According to PBEsol, WTiN (space group R3m) has an elastic Debye temperature of 408.7 K. According to r2SCAN, ZnLa (space group No. 221) has an elastic Debye temperature of 229.2 K.